HSE predicts that a defect pair of hydrogen at an interstitial site and the oxygen vacancy in β-Ga2O3 (C2/m, no. 12) (O site, CN = 3 (Ga), d_avg = 1.91 Å, M = 0 μB (q = +3), 1 μB (q = +2), metastable at q = +3) (remark: it has rearranged away from the named sites; one charge is never the lowest (negative U); the pair isn't bound at some charges) has a mass-weighted displacement ΔQ between the charge states (+3/+2) of 7.19 amu^½ Å and a largest displacement of an atom between the charge states (+3/+2) of 0.76 Å.

HSE06 on r2SCAN geometries predicts that a Zn atom (bonded to 4 O at 1.90 to 2.16 Å) (the higher in coupling of 2 such) in a-InGaZnO4 at a low density of 4.75 g/cm³ (quenched structure 1, no defects) (remark: such values missed their lab check; a learned potential made the glass) has a quadrupole coupling C_Q of ⁶⁷Zn of 28.0 MHz.

r2SCAN on r2SCAN+rVV10 geometries gives a surface O atom (bonded to 2 Ti, and to Mo of the adsorbate; 0.1 Å above the adsorbate-free surface's top heavy atom) beside the adsorbed product of the step MoO2Cl* → MoO2* + Cl* (earlier: MoO2Cl2 dissociates at its bond to Cl) on bare anatase TiO2(101) (coverage 0.86 per nm²) (remark: the product may have lower forms) a Bader charge of O (ground state) of -1.14 e and a Bader charge of O (with the core hole, counting its charge) of -0.74 e.

B2GP-PLYP-D3(BJ)//ωB97X-D3(BJ) predicts that the gas-phase dissociative electron attachment e⁻ + MeSO3H → CH2SO2OH⁻ + H (parent molecule: methanesulfonic acid) (remark: not checked against measurements) has a thermochemical threshold energy at 0 K of 2.06 eV.

r²SCAN predicts that an O atom (bonded to 1 In, 1 Ga and 2 Zn; 2.88 Å from the defect) at an O vacancy (charge 0; the missing O was bonded to 2 In and 2 Zn; nearest metals Zn at 1.6 Å, In at 1.7 Å, In at 2.4 Å, Zn at 2.4 Å and Zn at 3.7 Å) in non-crystalline In–Ga–Zn oxide with [In]:[Ga]:[Zn] = 2:1:3 (remark: such values missed their lab check; a learned potential made the glass) has a quadrupole coupling C_Q of ¹⁷O of -3.46 MHz and a field-gradient asymmetry η of 0.49.

binary-encounter-Bethe (BEB) theory on Hartree-Fock orbitals with an ωB97M-V threshold predicts that gaseous GeH3Br (name: bromogermane) (remark: not checked against measurements) has an electron-impact ionization rate coefficient (Maxwellian electrons, kT = 2 eV) of 2.7e-16 m³/s, an electron-impact ionization rate coefficient (Maxwellian electrons, kT = 3 eV) of 2.3e-15 m³/s, an electron-impact ionization rate coefficient (Maxwellian electrons, kT = 5 eV) of 1.5e-14 m³/s and an electron-impact ionization rate coefficient (Maxwellian electrons, kT = 10 eV) of 7.1e-14 m³/s.

r2SCAN+rVV10 gives the reaction GeH3* + H* → GeH2* + H2(g) (elimination from an adsorbed fragment; the group's H leaves with the other site's H, and its Ge atom bonds to that site) at the two atoms of one dimer (Si-GeH3 and Si-H) on otherwise H-passivated Si(001)-2×1 surface (A = 2.36 nm² per surface cell) a length of the new Ge-Si bond in the product of 2.38 Å.

ωB97M(2) with measured sublimation enthalpies predicts that the overall reaction RuO4(g) + 4 CH3OH(g) → Ru(s) + 4 HCHO(g) + 4 H2O(g) (remark: the same calculation in ωB97M-V missed its lab check) has a reaction enthalpy at 298 K of -3.38 eV.

TASK gives a threefold-coordinated Si atom (Si_2O≡Si•) near the interface of Al-doped HfO2/SiO2 on Si(001) (0.5 Å deep in Si, interface 4, bottom Si(001)/SiO2 interface) (remark: one site in one model; shallow levels aren't counted) a stable charge with the Fermi level at the VBM of Si of 0.00 e and a stable charge with the Fermi level at the CBM of Si of -1 e.

ωB97M-V without VV10//ωB97X-D3(BJ) gives gaseous GaMe(NCO) (name: (isocyanato)(methyl)gallium) (remark: not checked against measurements) a mean static electronic polarizability of 10.6 Å³.

r2SCAN ΔSCF on r2SCAN+rVV10 geometries predicts that a C atom (in C4H10AlO; bonded to 3 H and Al) of reacted AlMe2(OiPr) (split into C4H10AlO (on O) and CH3 (on Si)) on amorphous SiO2 with 4.1 OH per nm² (coverage 0.69 per nm²) (remark: not checked against measurements; one small patch, and a learned potential made the glass; the surface is metastable, as it has a lower form; other products may be lower) has a core-level C 1s binding-energy shift (relative to C bonded to 3 H and Al in gaseous AlMe2(OiPr)) of 0.00 eV, an initial-state part of the C 1s shift (relative to C bonded to 3 H and Al in gaseous AlMe2(OiPr)) of 0.72 eV and a final-state (screening) part of the C 1s shift (relative to C bonded to 3 H and Al in gaseous AlMe2(OiPr)) of -0.72 eV.

r²SCAN predicts that the polar Pca2₁ phase of HfO2 with 6.25 cat.% Nd and compensating vacancies on 1.56% of O sites ((001) layer biaxially strained by +2%, one Hf30Nd2O63 quasirandom cell, no configurational averaging) (remark: not checked against measurements) has a mean static permittivity (at fixed strain) of 25.4, a static permittivity normal to the film (at fixed strain) of 26.6, a mean optical permittivity of 4.65, a static permittivity along the long axis a (at fixed strain) of 20.9, a static permittivity along b (at fixed strain) of 28.6 and a static permittivity along the polar axis c (at fixed strain) of 26.6.

HSE06-D3(BJ)//r2SCAN+rVV10 predicts that the reaction [C4H9S]* + Ru(EtCp)2 → EtCp* + [C4H9S]Ru(EtCp) (Ru(EtCp)2 = bis(ethylcyclopentadienyl)ruthenium) at a full inhibitor layer of butanethiol (bound by BuSH + OH* → C4H9S* + H2O; 3.3 per nm²), less one molecule per cell, on amorphous HfO2 with 6.7 OH/nm² (A = 1.19 nm² per cell) (remark: not checked against measurements; one patch of a glass that a learned potential made; the separated products may be too high) has a reaction energy (from the separated reactants to the separated products) of 3.12 eV.

a mean-field microkinetic model on RPBE//rev-vdW-DF2 (worse than guessing on published processes) predicts that thermal Mo ALD on Mo(110) (MoI4/purge/AlH3(N(CH3)3)/purge) (doses: 10 Pa for 2 s then 100 Pa for 10 s, with 5 s purges) (remark: this model missed its lab check; some by-products' volatility is assumed; saturation is unsure, as dense layers rebuild the surface; growth; the co-reactant alone keeps depositing its own metal) has a net Mo growth per cycle (100 °C) of 13 atoms/nm².

scalar-relativistic r2SCAN gives an isolated pair of neutral Ru and Sn atoms (lowest electronic state found, relative to the separate atoms) (remark: not checked against measurements) an interaction energy (0.8 Å apart) of 606.9 eV, an interaction energy (0.9 Å apart) of 377.8 eV, an interaction energy (1 Å apart) of 243.6 eV, an interaction energy (1.1 Å apart) of 159.1 eV, an interaction energy (1.2 Å apart) of 104.2 eV and an interaction energy (1.3 Å apart) of 67.59 eV.

PBEsol ΔSCF on r2SCAN+rVV10 geometries gives a C atom (in C4H10AlO; bonded to 3 H and Al, and to Al of the surface) of reacted AlMe2(OiPr) (split into C4H10AlO (on Al and O) and CH3 (on Al)) on clean α-Al2O3(0001) slab (areal coverage of 0.73 per square nanometer) (remark: not checked against measurements; other products may be lower) a core-level C 1s binding-energy shift (relative to C bonded to 3 H and Al in gaseous AlMe2(OiPr)) of 0.12 eV.

harmonic transition-state theory on optB88-vdW//rev-vdW-DF2 predicts that H loss from hfac* to give CF3C(O)CC(CF3)O* and H* on the (111) surface of rhodium (hfac: hexafluoroacetylacetonate) (remark: the same calculation in rev-vdW-DF2 missed its lab check on barriers) has a log10 of the forward rate constant in s⁻¹ (200 °C) of 5.0, a log10 of the forward rate constant in s⁻¹ (300 °C) of 6.5, a log10 of the forward rate constant in s⁻¹ (400 °C) of 7.6 and a log10 of the backward rate constant in s⁻¹ (300 °C, per site at unit coverages) of 6.9.

LAK on r2SCAN geometries gives a Ga atom (neighbours O at 1.81, 1.82 and 1.82 Å; nearest metal Ga at 2.78 Å; 1.75 Å from the defect) at an O vacancy (charge +1; the missing O was bonded to 2 Ga and 1 Zn; nearest metals Ga at 1.7 Å, Ga at 1.8 Å, Zn at 2.6 Å, Zn at 3.2 Å and Ga at 3.3 Å) in amorphous In-Ga-Zn oxide (In:Ga:Zn = 1:3:6) (remark: not checked against measurements; a learned potential made the glass; the isotropic part lacks core polarization; this form is never the stable one in HSE06) an isotropic ⁶⁹Ga hyperfine coupling of 678 MHz, a principal ⁶⁹Ga hyperfine value (smallest in size) of 618 MHz, a principal ⁶⁹Ga hyperfine value (middle in size) of 620 MHz and a principal ⁶⁹Ga hyperfine value (largest in size) of 797 MHz.

ωB97X-D3(BJ) predicts that the transition state of the gas-phase reaction Hf(CH3O)(MeCp)2(CH3) + Si(OH)(NH2)3 → Hf(OSi(NH2)3)(CH3O)(MeCp)(CH3) + MeCpH (singlet path; second reactant: a molecular model of a silanol on nitride; surface modeled: silicon nitride; MeCpH: 1-methylcyclopentadiene) has a H-C distance (forming bond) of 1.36 Å and a H-C Mayer bond order (forming bond) of 0.52.

RPBE-D3//r2SCAN+rVV10 gives EtOH adsorbed on Ge(100)-(2×1), with one OH and one H on each dimer, and every OH on the same side of the row (coverage 0.78 per nm², intact) (remark: not checked against measurements) an adsorption energy (negative if bound) of -0.70 eV.

optB88-vdW//rev-vdW-DF2 predicts that the reaction NiCl2* + SiH3* → NiCl* + SiH3Cl* on Ni-terminated δ-Ni2Si(100) (axes b < a < c) (remark: the same calculation in rev-vdW-DF2 missed its lab check; further bonds break past the saddle) has an activation barrier from the separately adsorbed reactants of 0.92 eV.

ωB97M-V//ωB97X-D3(BJ) gives the gas-phase dissociation SiH3CH2SiH2Me⁺ → SiH3CH2SiHCH3 + H⁺ (parent molecule: 1,3-disilabutane) (remark: not checked against measurements) a dissociation energy at 0 K of 7.81 eV.

rev-vdW-DF2 gives CH3CH(CH2)NC(CH3)NCH(CH3)CH3 adsorbed on Al/Ni-terminated NiAl(110) a shortest bond from adsorbate C to surface Al of 2.14 Å, a shortest bond from adsorbate C to surface Ni of 2.23 Å, a shortest bond from adsorbate N to surface Al of 1.95 Å, a longest C-C bond length within the adsorbate of 1.54 Å and a longest C-N bond length within the adsorbate of 1.49 Å.

transition-state theory on HSE06-D3(BJ)//r2SCAN+rVV10 gives the reaction Ru(tmm)(CO)3 → Ru(tmm)(CO)2* + CO (Ru(tmm)(CO)3 = tricarbonyl(trimethylenemethane)ruthenium) at a full inhibitor layer of acetylacetone (enol) (bound by Hacac + OH* → C5H7O2* + H2O; 2.8 per nm²), less one molecule per cell, on wurtzite CoO(0001) with 5.7 bridging OH per nm² (a model of cobalt's native oxide) (1.40 nm² cell, gas at 10 Pa) (remark: not checked against measurements; from a constrained structure, not a true saddle; with estimated vibrations) a log10 of the net rate per site in s⁻¹, ignoring competing reactions (150 °C) of -17.5, a log10 of the net rate per site in s⁻¹, ignoring competing reactions (250 °C) of -14.3 and a log10 of the net rate per site in s⁻¹, ignoring competing reactions (350 °C) of -12.0.

r2SCAN on r2SCAN+rVV10 geometries predicts that a Pca2_1 ZrO2 (110) slab in vacuum (8 cation layers) (polar axis [001], NH occupying surface O sites at a coverage of 1 per 37 Å² on each face) (remark: not checked against measurements) has a surface energy (mean of both faces, relative to the crystal and free NH3 and H2O at 0 K) of 2.17 J/m², an energy relative to the bulk monoclinic (P21/c) phase and free NH3 and H2O at 0 K of 679.6 meV per cation, an energy of the crystal that it was cut from relative to the bulk monoclinic (P21/c) phase of 50.0 meV per cation and an energy change from the bare film (per O replaced by NH, taking up NH3 and giving off H2O, negative if favorable) of 1.201 eV.

r2SCAN+rVV10 predicts that SiCl4/Cu(110), clean surface (non-dissociative adsorption, θ = 0.93 nm⁻²) (remark: at best metastable, as a reacted form is lower in r2SCAN+rVV10) has a deformation energy of the surface of 0.02 eV, a deformation energy of the adsorbate of 0.01 eV, an interaction energy of the deformed adsorbate and surface of -0.67 eV, a nonlocal dispersion term of the adsorption energy of -0.42 eV, a zero-point energy change on adsorption of 0.01 eV and a highest harmonic wavenumber of the adsorbate of 616 cm-1.

LAK gives IrO2 (P42/mnm, no. 136) (remark: not checked against measurements) a product ρλ of resistivity and mean free path (constant mean free path, along a) of 10.6 ×10⁻¹⁶ Ω m², a product ρλ of resistivity and mean free path (constant mean free path, along c) of 16.1 ×10⁻¹⁶ Ω m² and a product ρλ of resistivity and mean free path (constant mean free path, averaged over directions) of 12.0 ×10⁻¹⁶ Ω m².

HSE predicts that CuTiSi (Pnma, no. 62) (DFT-r2SCAN optimised structure, b_0 < a_0 < c_0) has a mean Fermi velocity of 3.62 ×10⁵ m/s.

PBE0-D3(BJ)//ωB97X-D3(BJ) gives the gas-phase dissociative ionization e⁻ + SiH2(NMe2) → SiH2 + NMe2⁺ + 2 e⁻ (remark: not checked against measurements; a ground state's spin is unsure; the ion is taken intact, though it has a lower isomer) a thermochemical threshold energy at 0 K of 11.76 eV.

rev-vdW-DF2 predicts that hexagonal RhB (remark: not checked against measurements) has a harmonic enthalpy of formation at 298 K of -0.394 eV/atom.

scalar-relativistic CCSD(T) gives a pair of neutral Pd and I atoms in vacuum (lowest-energy state found, classical scattering from the repulsive branch, as a function of c.m. collision energy) (remark: not checked against measurements) a momentum-transfer cross section (at 100 eV) of 5.35 Å².

r2SCAN-D4//ωB97X-D3(BJ) predicts that gas-phase dissociative attachment (e + SeO(OH) → OH⁻ + SeO) (remark: not checked against measurements) has a thermochemical threshold energy at 0 K of 0.92 eV.